Calculated properties

SrCaZr3O8 (Cm) | PBEsol | electron band mass: 1.12 m_e